In_3 on clean TaC(100), lowest form found, unreacted with the surface by RPBE (remark: the same calculation in r2SCAN+rVV10 missed its lab check) => binding energy per atom against isolated adatoms (positive if bound) 0.27 eV, energy to detach one atom as an isolated adatom 0.32 eV, binding energy per atom against free atoms (positive if bound) 1.96 eV